We ran PBEsol on V4AuGa (Cmmm) and found that its lowest zone-centre optic mode frequency (negative when imaginary) is 68.48 cm-1, its total EPC strength λ is 0.699 and its electron mean free path λ (300 K) is 1.664 nm.
We ran optB88-vdW on SrO2 (strontium peroxide) (Immm, orthorhombic) (in the CaO2 lattice) and found that its lowest zone-centre optic mode frequency (negative when imaginary) is 246.4 cm-1.
When RuRh3Al4 (P4/mmm) (on the lattice of RuCo3Al4) is calculated with PBEsol, the lowest zone-centre optic mode frequency (negative when imaginary) is 117.5 cm-1.
When Sb4S3SeTe2 (R3m) is calculated with PET-MAD-S 1.6+D3(BJ) (machine-learned potential), the lowest zone-centre optic mode frequency (negative when imaginary) is 20.25 cm-1.
We ran r2SCAN on K2BrI (R-3m, rhombohedral) and found that its lowest zone-centre optic mode frequency (negative when imaginary) is 61.40 cm-1.
When B19 TiPd (Pmma) (+2.25% shear strain between [001] and [100]) is calculated with r2SCAN, the lowest zone-centre optic mode frequency (negative when imaginary) is 78.72 cm-1.
When Zn3HgBeS5 (R3m, rhombohedral) is calculated with HSE06, the lowest zone-centre optic mode frequency (negative when imaginary) is 30.04 cm-1.
When 9R-barium ruthenate (R-3m, rhombohedral) ([0001] axis strained uniaxially by +1.6%) is calculated with PET-MAD-S 1.6 (machine-learned potential), the lowest zone-centre optic mode frequency (negative when imaginary) is 50.85 cm-1.
We ran HSE06 on delafossite copper indium oxide (R-3m, rhombohedral) ([11-20]–[1-100] shear strain: +2.4%) and found that its lowest zone-centre optic mode frequency (negative when imaginary) is 125.5 cm-1.
We ran PBEsol on WLuSr2O6 (C2/m, monoclinic) ([100]–[010] shear strain: +4.5%) and found that its lowest zone-centre optic mode frequency (negative when imaginary) is 39.95 cm-1.
When Pt5Ti (Cmmm, orthorhombic) is calculated with r2SCAN, the lowest zone-centre optic mode frequency (negative when imaginary) is 91.76 cm-1.
We ran SevenNet-l3i5 (machine-learned potential) on InRu2Y3 (P4/mmm, tetragonal) (biaxial ε_∥ = -2%, (110) plane) and found that its lowest zone-centre optic mode frequency (negative when imaginary) is 44.77 cm-1.
When paraguanajuatite (bismuth(III) selenide) (uniaxial strain ∥ [11-20]: +2.4%, transverse dimensions constant) is calculated with HSE06+D3(BJ), the lowest zone-centre optic mode frequency (negative when imaginary) is 41.27 cm-1.
When RbTaF6 (rubidium hexafluorotantalate) (Fm-3m, cubic) ([001] axis strained uniaxially by +2%) is calculated with r2SCAN, the lowest zone-centre optic mode frequency (negative when imaginary) is 14.15 cm-1, the ε_∞ (isotropic average) is 1.643, the long-wavelength index of refraction (isotropic average) is 1.282 and the birefringence (n_e − n_o) is -0.002.
When Hg2CdMgSe4 (I-42m, tetragonal) ([100] axis strained uniaxially by -1.6%) is calculated with PBEsol, the lowest zone-centre optic mode frequency (negative when imaginary) is 23.15 cm-1.
We ran PET-OMat-S (machine-learned potential) on GeSnSeTe (R-3m, rhombohedral) and found that its lowest zone-centre optic mode frequency (negative when imaginary) is -78.80 cm-1.
We ran optPBE-vdW on Mg4CsPAs2 (P4/mmm, tetragonal) and found that its lowest zone-centre optic mode frequency (negative when imaginary) is 42.80 cm-1.
We ran PBEsol on Zn4Cd2SeS5 (P1, triclinic) and found that its lowest zone-centre optic mode frequency (negative when imaginary) is 50.54 cm-1, its ε_∞ (isotropic average) is 6.439 and its long-wavelength index of refraction (isotropic average) is 2.538.
We ran PBEsol on Al5Pt4Ni (P4/mmm, tetragonal) and found that its lowest zone-centre optic mode frequency (negative when imaginary) is 46.72 cm-1.
We ran LDA on RuTiWTa (F-43m, cubic) (in the TaWMoRu lattice) and found that its lowest zone-centre optic mode frequency (negative when imaginary) is 157.9 cm-1.
When Y2ZrScP2 (Immm) (+0.8% biaxial strain in the (001) plane) is calculated with HSE06, the lowest zone-centre optic mode frequency (negative when imaginary) is 126.2 cm-1.
When Cd4SSeTe2 (Cm, monoclinic) is calculated with PBEsol, the lowest zone-centre optic mode frequency (negative when imaginary) is 28.95 cm-1.
When NiAs-type scandium monotelluride (P63/mmc, hexagonal) (+2% (11-20) biaxial strain, out-of-plane dimension fixed) is calculated with LDA, the lowest zone-centre optic mode frequency (negative when imaginary) is 116.0 cm-1.
When KGaSSe (C2/m) is calculated with r²SCAN+rVV10, the lowest zone-centre optic mode frequency (negative when imaginary) is -46.87 cm-1.